Simulation summary

Task: estimate the r²SCAN+rVV10 on r²SCAN geometries result for Co interstitial in a-Hf2Si2O5N2 (energetically preferred site of each cell, arithmetic mean over cells) (remark: not checked against measurements; a learned potential made the glass; charge or spin leaves the guest in some cells).
Answer: (+3/+2) CTL above the VBM 0.06 eV

Task: estimate the DD-r²SCAN result for the Li–B complex (Li_Ga–B_Ga) in gallium nitride (GaN) (total magnetic moment 1 μB for q = -1 and 0 μB for q = -2).
Answer: (-1/-2) CTL above the VBM 1.68 eV and (-1/-2) CTL below the CBM 2.01 eV

Task: estimate the HSEsol result for the Mg–Hf complex (Mg_Al–Hf_Al) in α-alumina (R-3c, no. 167) (lowest-energy structure taken separately for each charge) (remark: its two charges lie on unlike sites or axes; not checked against measurements).
Answer: (0/-1) CTL above the VBM 7.28 eV, dε(0/-1)/dP, referenced to the VBM 12 meV/GPa and d(E_C − E_T)/dp, 0/-1 level 38 meV/GPa

Task: estimate the r2SCAN meta-GGA result for the N–F complex (N_O–F_O) in zircon-type hafnium silicate (lowest-energy structure taken separately for each charge) (remark: the pair may not be bound; its two charges lie on unlike sites or axes; not checked against measurements).
Answer: (+2/+1) CTL above the VBM 0.04 eV, dε(+2/+1)/dP, referenced to the VBM 1 meV/GPa and d(E_C − E_T)/dp, +2/+1 level 23 meV/GPa

Task: estimate the DD-r²SCAN result for the H–O complex (H_i–O_N) in aluminum nitride (AlN) (total magnetic moment 1 μB for q = +1 and 0 μB for q = 0) (remark: one charge is never the lowest (negative U)).
Answer: (+1/0) CTL above the VBM 1.95 eV and (+1/0) CTL below the CBM 4.69 eV

Task: estimate the DD-RSH-CAM result for Gd on Ge's site in α-quartz GeO2 (P3121) (remark: the carriers may be the host's own; a charge may not be stable; the host's gap may be too wide; this method missed its lab check; 4f levels left out).
Answer: (+3/+2) CTL above the VBM 2.31 eV and (+3/+2) CTL below the CBM 6.07 eV

Task: estimate the HSE06 hybrid DFT result for the Sc–Sc complex (Sc_Hf–Sc_Hf) in monoclinic hafnium oxide (lowest-energy structure taken separately for each charge) (remark: the pair may not be bound; its two charges lie on unlike sites or axes; not checked against measurements).
Answer: (0/-2) CTL above the VBM 1.26 eV, dε(0/-2)/dP, referenced to the VBM 6 meV/GPa and d(E_C − E_T)/dp, 0/-2 level -5 meV/GPa

Task: estimate the G₀W₀@r²SCAN + r²SCAN relaxation energies result for a Pt interstitial in orthorhombic lead zirconate (remark: a lower state may be missing; spin-orbit coupling matters here, and is left out; less sure for a partly filled d or f shell; a charge may not be stable; the host's gap is unsure; not converged with the cell's size; not checked against measurements).
Answer: (+4/+3) CTL above the VBM 0.95 eV and (+3/+2) CTL above the VBM 1.05 eV

Task: estimate the r²SCAN+rVV10 on r²SCAN geometries result for interstitial W in a-SiOₓ with stoichiometry parameter x = 1.5 (energetically preferred site of each cell, arithmetic mean over cells) (remark: not checked against measurements; the glass is a bond-switching model; charge or spin leaves the guest in some cells; inside a band).
Answer: (+3/+2) CTL above the VBM -1.14 eV

Task: estimate the DD-r²SCAN result for the Si–Mg complex (Si_N–Mg_Si) in beta-silicon nitride (nitrogen site having 3 silicon neighbours, mean distance 1.74 Å, excess of spin-up over spin-down worth 1 μB at charge +2 and 0 μB at charge +1, charge +1 relaxed to a metastable form) (remark: it has rearranged away from the named sites).
Answer: (+2/+1) CTL above the VBM 3.82 eV and (+2/+1) CTL below the CBM 3.13 eV

Q: What does DD-RSH-CAM give for Ru substituting for Al in cubic ordered In0.75Al0.25As (P-43m, no. 215) (atomically ordered alloy) (remark: spin-orbit coupling matters here, and is left out; less sure for a partly filled d or f shell; a charge may not be stable)?
A: The (0/-1) CTL above the VBM is 1.04 eV and the (0/-1) CTL below the CBM is 0.11 eV.

Q: What does DD-RSH-CAM give for Sb substituting for Se in triclinic ordered GeSe0.75S0.25 (P-1, no. 2) (ordered-alloy cell, site 2i, Ge coordination number 3, mean interatomic distance to these Ge atoms 2.57 Å) (remark: may be too deep; this method missed its lab check)?
A: The (0/-1) CTL above the VBM is 0.38 eV and the (0/-1) CTL below the CBM is 1.03 eV.

Q: What does r²SCAN with HSE06 band edges give for S on As's site in InAl3As4 (P-43m) (an ordered alloy) (remark: a charge may not be stable; this method missed its lab check)?
A: The (+1/-1) CTL above the VBM is 2.08 eV and the (+1/-1) CTL below the CBM is 0.07 eV.

Q: What does r2SCAN meta-GGA give for the vacancy–S complex (V_Si–S_C) in 4H-silicon carbide (lowest-energy structure taken separately for each charge) (remark: the spin is unsure; its two charges lie on unlike sites or axes; not checked against measurements)?
A: The (+1/0) CTL above the VBM is 0.92 eV, the dε(+1/0)/dP, referenced to the VBM is -4 meV/GPa and the d(E_C − E_T)/dp, +1/0 level is 6 meV/GPa.

Task: estimate the DD-RSH-CAM result for interstitial Pt in HfZrO4 (P21) (an ordered alloy) (remark: a lower state may be missing; spin-orbit coupling matters here, and is left out; less sure for a partly filled d or f shell; the guest may have taken a host atom's site; this method missed its lab check).
Answer: (0/-2) CTL above the VBM 4.51 eV, (0/-2) CTL below the CBM 2.21 eV, (-2/-4) CTL above the VBM 5.73 eV and (-2/-4) CTL below the CBM 0.99 eV

Task: estimate the DD-PBE0 on r²SCAN geometries result for Co interstitial in a-AlN (energetically preferred site of each cell, arithmetic mean over cells) (remark: not checked against measurements; a learned potential made the glass; charge or spin leaves the guest in some cells).
Answer: (+3/+2) CTL above the VBM 0.46 eV

Q: What does HSE06 hybrid DFT give for Os substituting for Ti in rutile titanium dioxide (P4_2/mnm, no. 136) (total magnetic moment 2 μB for q = 0 and 1 μB for q = -1) (remark: depends on the cell's size)?
A: The (0/-1) CTL above the VBM is 2.76 eV and the (0/-1) CTL below the CBM is 0.66 eV.

Task: estimate the r2SCAN meta-GGA result for the Sn–Mg complex (Sn_In–Mg_In) in bixbyite indium oxide (Ia-3, no. 206) (lowest-energy structure taken separately for each charge) (remark: one charge would lose its carrier to a band; not checked against measurements).
Answer: (+1/0) CTL above the VBM -0.03 eV, dε(+1/0)/dP, referenced to the VBM -1 meV/GPa and d(E_C − E_T)/dp, +1/0 level 35 meV/GPa

Task: estimate the DD-RSH-CAM result for Au substituting for Cd in wurtzite cadmium sulfide (P6_3mc, no. 186) (remark: spin-orbit coupling matters here, and is left out; less sure for a partly filled d or f shell; a lower state may be missing; this method missed its lab check).
Answer: (+2/0) CTL above the VBM 0.56 eV, (+2/0) CTL below the CBM 2.25 eV, (0/-1) CTL above the VBM 1.23 eV and (0/-1) CTL below the CBM 1.58 eV

Task: estimate the DD-r²SCAN result for Mg on Al's site next to Sr on La's site in rhombohedral LaAlO3 (R-3c) (in its lowest form at each charge) (remark: the pair may not be bound; not checked against measurements).
Answer: (0/-2) CTL above the VBM 0.85 eV

Q: What does r²SCAN+rVV10 + spin-orbit coupling give for the F adatom on freestanding monolayer 2H-MoS2 under 4% biaxial tensile strain (remark: a shallow level, mostly set by the cell's size; such values missed their lab check)?
A: The (+1/0) CTL above the VBM is 0.42 eV, the (+1/0) CTL below the CBM is 0.46 eV and the CTL (+1/0) w.r.t. vacuum is -5.48 eV.

Task: estimate the DD-RSH-CAM result for Ce substituting for Ga in α-gallium oxide (R-3c, no. 167) (remark: less sure for a partly filled d or f shell; the host's gap may be too wide; not checked against measurements).
Answer: (+1/0) CTL above the VBM 4.39 eV and (+1/0) CTL below the CBM 1.50 eV

Q: What does r²SCAN with HSE06 band edges give for Na substituting for Ga in cubic ordered Ga0.25Al0.75P (P-43m, no. 215) (atomically ordered alloy) (remark: not converged with the cell's size; may be too deep)?
A: The (+1/0) CTL above the VBM is 0.24 eV and the (+1/0) CTL below the CBM is 2.07 eV.

Q: What does HSE06 hybrid DFT give for a N interstitial in tetragonal zirconium silicate (ZrSiO4) (I4_1/amd, no. 141) (remark: a lower state may be missing; an unsure finite-size correction; the carriers may be the host's own; a charge may not be stable; the host's gap may be too narrow; this method missed its lab check)?
A: The (+5/+3) CTL above the VBM is 0.57 eV and the (+5/+3) CTL below the CBM is 5.89 eV.